C₈H₁₆Ba₂O₁₄ (P1̄, #2) / r2SCAN+rVV10 and r2SCAN / vibrational frequency with the highest IR intensity: 3550 cm⁻¹ / intensity of the strongest IR band: 3620 km/mol / total infrared absorption intensity: 27812 km/mol / max. polar LO freq.: 3599 cm⁻¹
Ag3SiF7 (Cm) / r2SCAN meta-GGA / vibrational frequency with the highest IR intensity: 726 cm⁻¹ / intensity of the strongest IR band: 645 km/mol / total infrared absorption intensity: 3026 km/mol / max. polar LO freq.: 787 cm⁻¹
RbVF₄·2H₂O (C2/c, #15) / r2SCAN+U and HSE06 / vibrational frequency with the highest IR intensity: 3234 cm⁻¹ / intensity of the strongest IR band: 3620 km/mol / total infrared absorption intensity: 10636 km/mol / max. polar LO freq.: 3350 cm⁻¹
BaSrAs2 (P-62m) / r2SCAN+rVV10 and r2SCAN / vibrational frequency with the highest IR intensity: 112 cm⁻¹ / intensity of the strongest IR band: 200 km/mol / total infrared absorption intensity: 628 km/mol / max. polar LO freq.: 183 cm⁻¹
hausmannite (Mn₃O₄) / r2SCAN+U and HSE06 / vibrational frequency with the highest IR intensity: 485 cm⁻¹ / intensity of the strongest IR band: 2524 km/mol / total infrared absorption intensity: 4615 km/mol / max. polar LO freq.: 705 cm⁻¹
CoSb₃ (Im3̄, #204) / r2SCAN meta-GGA / vibrational frequency with the highest IR intensity: 243 cm⁻¹ / intensity of the strongest IR band: 1042 km/mol / total infrared absorption intensity: 2043 km/mol / max. polar LO freq.: 282 cm⁻¹
MoSeS (P-6m2) / r2SCAN+rVV10 and r2SCAN / vibrational frequency with the highest IR intensity: 292 cm⁻¹ / intensity of the strongest IR band: 47.3 km/mol / total infrared absorption intensity: 72.6 km/mol / max. polar LO freq.: 461 cm⁻¹
double perovskite CaMnTi₂O₆ (P4₂mc, #105) / r2SCAN+U and HSE06 / vibrational frequency with the highest IR intensity: 185 cm⁻¹ / intensity of the strongest IR band: 3572 km/mol / total infrared absorption intensity: 16951 km/mol / max. polar LO freq.: 793 cm⁻¹
MnSn2(BO3)2 (C2/m) / r2SCAN+U+rVV10 and HSE06 / vibrational frequency with the highest IR intensity: 1295 cm⁻¹ / intensity of the strongest IR band: 3390 km/mol / total infrared absorption intensity: 8664 km/mol / max. polar LO freq.: 1403 cm⁻¹
CsH2AsO4 (Fdd2) / r2SCAN meta-GGA / vibrational frequency with the highest IR intensity: 2529 cm⁻¹ / intensity of the strongest IR band: 4247 km/mol / total infrared absorption intensity: 11285 km/mol / max. polar LO freq.: 2663 cm⁻¹
MgTiRhAl (F4̄3m, #216) / r2SCAN meta-GGA / vibrational frequency with the highest IR intensity: 181 cm⁻¹ / intensity of the strongest IR band: 2127 km/mol / total infrared absorption intensity: 2136 km/mol / max. polar LO freq.: 369 cm⁻¹
Ca₂P₂O₇ (C2/m, #12) / r2SCAN meta-GGA / vibrational frequency with the highest IR intensity: 1077 cm⁻¹ / intensity of the strongest IR band: 1778 km/mol / total infrared absorption intensity: 8427 km/mol / max. polar LO freq.: 1217 cm⁻¹